Formula & Symmetry & Functional & Modulus of elasticity in shear [GPa] & Young's modulus [GPa] & Poisson's ratio & Calculated density [g/cm³] & Bulk modulus [GPa] & Ranganathan–Ostoja-Starzewski anisotropy index \\
\hline
C$_8$H$_{20}$Br$_4$N$_2$Pb & P2$_1$/c & r²SCAN+rVV10 & 5.7 & 15.0 & 0.32 & 2.71 & 13.3 & 0.83 \\